First-principles data

Crystal, Symmetry, System, experimental value, Theory, Result
Sc3ZrAs4, "Pm-3m, no. 221", -, -, r²SCAN, density 5.36 g/cm³; energy above competing phases 3 meV/atom; cohesive energy 5.18 eV/atom; states at Fermi level 0.23 per eV per atom
Sr4Zn3Al2Si18, "P23, no. 195", spin polarisation off, -, r²SCAN, density 3.25 g/cm³; cohesive energy 4.00 eV/atom
MgV2O5, Cmcm, -, -, r²SCAN+U+rVV10, density 3.42 g/cm³; energy above competing phases 41 meV/atom
ScZrW2MoC5, "P63mc, no. 186", -, -, r²SCAN, density 9.89 g/cm³; energy above competing phases 62 meV/atom; cohesive energy 7.33 eV/atom; states at Fermi level 0.35 per eV per atom
RbPd2, "Fd-3m, no. 227", -, -, r²SCAN, density 7.79 g/cm³; cohesive energy 2.92 eV/atom; states at Fermi level 0.661 per eV per atom
RuOsAl2Si, "I4mm, no. 107", -, -, r²SCAN, density 9.36 g/cm³; energy above competing phases 5 meV/atom; cohesive energy 5.93 eV/atom; states at Fermi level 0.02 per eV per atom
Nb2W7C8O2, R3m, -, -, r²SCAN, density 12.89 g/cm³; energy above competing phases 104 meV/atom; cohesive energy 7.65 eV/atom; states at Fermi level 0.17 per eV per atom
Cs2PoTeO6, "Fm-3m, no. 225", -, -, r²SCAN, density 7.51 g/cm³; energy above competing phases 157 meV/atom; cohesive energy 3.53 eV/atom
Na18Ca2Mg20RhBi19, "P4, no. 75", -, -, r²SCAN+rVV10, density 4.98 g/cm³; energy above competing phases 45 meV/atom; cohesive energy 2.42 eV/atom; states at Fermi level 0.11 per eV per atom
RbLuO2, "P63/mmc, no. 194", -, RbLuO2 (R-3m): density 7.6 g/cm³, r²SCAN+rVV10, density 7.54 g/cm³; energy above competing phases -130 meV/atom; cohesive energy 5.76 eV/atom
Hf3InN, "Pm-3m, no. 221", -, -, r²SCAN, density 12.50 g/cm³; energy above competing phases 165 meV/atom; cohesive energy 6.05 eV/atom; states at Fermi level 0.57 per eV per atom
Ni(IO3)2, "P3, no. 143", -, Ni(IO3)2 (phase not stated): density 5.07 g/cm³ (298 K), r²SCAN+U, density 5.29 g/cm³; energy above competing phases 21 meV/atom
In4Ga3O9(AsO4), "R-3, no. 148", -, -, r²SCAN, density 6.29 g/cm³; energy above competing phases 103 meV/atom; cohesive energy 4.52 eV/atom
MgSc2Ga2O7, "P63mc, no. 186", -, -, r²SCAN, density 4.55 g/cm³; energy above competing phases 50 meV/atom; cohesive energy 5.90 eV/atom
Be7AlAsTe7, "Pmm2, no. 25", -, -, r²SCAN+rVV10, density 4.89 g/cm³; energy above competing phases 13 meV/atom; cohesive energy 3.69 eV/atom
HfSnO3, "Pnma, no. 62", -, -, r²SCAN, density 7.60 g/cm³; cohesive energy 6.25 eV/atom
SrAl2O4, P21, -, -, r²SCAN, density 3.56 g/cm³; energy above competing phases -7 meV/atom; cohesive energy 6.23 eV/atom
RbCdAs, "P63/mmc, no. 194", -, -, r²SCAN, density 4.67 g/cm³; energy above competing phases 13 meV/atom; cohesive energy 2.09 eV/atom
Li8Hf3TiN8, P3m1, -, -, r²SCAN, density 6.48 g/cm³; energy above competing phases 18 meV/atom; cohesive energy 5.05 eV/atom
CsZr4N5, R-3m, -, -, r²SCAN, density 6.65 g/cm³; cohesive energy 6.36 eV/atom; states at Fermi level 0.20 per eV per atom
Zr2C, "P-3m1, no. 164", -, -, r²SCAN+rVV10, density 6.24 g/cm³; energy above competing phases 45 meV/atom; cohesive energy 7.27 eV/atom; states at Fermi level 0.50 per eV per atom
MgIn3Te4, "I-42m, no. 121", -, -, r²SCAN+rVV10, density 6.14 g/cm³; energy above competing phases 150 meV/atom; cohesive energy 2.91 eV/atom; states at Fermi level 0.32 per eV per atom
Mg7H12F2, P21/c, -, -, r²SCAN, density 1.70 g/cm³; energy above competing phases 11 meV/atom; cohesive energy 2.75 eV/atom
Ta18Nb8HgBi4, "P4/mmm, no. 123", -, -, r²SCAN, density 12.98 g/cm³; energy above competing phases 34 meV/atom; cohesive energy 6.59 eV/atom; states at Fermi level 1.08 per eV per atom
Zr3C2Sb, "P63/mmc, no. 194", -, -, r²SCAN, density 7.11 g/cm³; energy above competing phases -13 meV/atom; cohesive energy 6.76 eV/atom; states at Fermi level 0.36 per eV per atom
GeOF2, "Pnma, no. 62", -, -, r²SCAN+rVV10, density 4.71 g/cm³; cohesive energy 4.41 eV/atom
Mg11RuW12O48, "P2, no. 3", spin polarisation off, -, r²SCANh, density 7.10 g/cm³
MnFe2Ni, "P4/mmm, no. 123", -, -, r²SCAN, density 7.62 g/cm³; energy above competing phases 154 meV/atom; cohesive energy 4.30 eV/atom; states at Fermi level 0.62 per eV per atom
V2CSb, "R-3m, no. 166", -, -, r²SCAN, density 7.09 g/cm³; energy above competing phases 93 meV/atom; cohesive energy 5.24 eV/atom; states at Fermi level 0.37 per eV per atom
CsInB2N2, "P-6m2, no. 187", -, -, r²SCAN+rVV10, density 3.45 g/cm³; energy above competing phases 63 meV/atom; cohesive energy 5.23 eV/atom; states at Fermi level 0.26 per eV per atom
Sc32RuBi15Sb16, "Pm-3m, no. 221", -, -, r²SCAN+rVV10, density 6.68 g/cm³; energy above competing phases 47 meV/atom; cohesive energy 4.45 eV/atom; states at Fermi level 0.17 per eV per atom
Na2Li8O5, "C2/m, no. 12", -, -, r²SCAN, density 2.14 g/cm³; energy above competing phases 79 meV/atom; cohesive energy 3.71 eV/atom